- Co4NiPt4Cu (space group #8), under 6 GPa: r²SCAN cell volume per atom 12.6 Å3/atom
- ZnN6 (space group C2), -3% biaxial strain in the (001) plane, other dimensions held: DD-r2SCANH calculated energy gap 6.55 eV
- CsCdTlP2 (space group #12): HSE06 calculated minimum direct energy gap 0.687 eV
- niobium disulfide (space group #187): r2SCAN+D3(BJ) cell volume per atom 20.9 Å3/atom
- MoCo2Al (space group #225), ↑↑↓↓: PBEsol magnetic moment per atom 0.00 μB/atom
- Zr6ZnBi2 (space group #189): r2SCAN+SOC calculated energy gap 0.00 eV
- PdB (space group #141): PBEsol (remark: doubtful: the cell is unstable against strain in DFT) elastic stiffness coefficient c11 278.3 GPa, elastic stiffness coefficient c12 185.2 GPa, elastic stiffness coefficient c13 230.5 GPa, elastic stiffness coefficient c33 376.8 GPa, elastic stiffness coefficient c44 -46.16 GPa
- PbCdSn4S6 (space group P2/m), at 8 GPa: optPBE-vdW calculated energy gap 0.00 eV